Boltzmann equation in the hybrid HSE06, with Zn's mass set to 9 gives Ge5N8Zn2 [Pmn2_1] (temperature: 300, mass of: Zn, mass: 9.0) a wave-like tunneling fraction of κL at room temperature from the HSE06 Boltzmann transport equation with one element's atomic mass altered of 0.27 %, a HSE06-BTE ratio of four-phonon to total scattering for heat-conducting modes at room temperature, with the mass of one atomic species altered of 1.7 %, a phonon mean free path at 50% cumulative lattice thermal conductivity at room temperature (BTE, HSE06, one element's mass changed) of 447.0 nm, a HSE06 phonon BTE thermal conductivity in the a direction at room temperature with a modified mass for one atomic species of 79.34 W/m-K, a lattice thermal conductivity along the b axis at room temperature from the Boltzmann transport equation in HSE06 with the atomic mass of one element changed of 49.47 W/m-K and a κ_lat,c (300 K, BTE, HSE06, mass substitution on one element) of 91.80 W/m-K.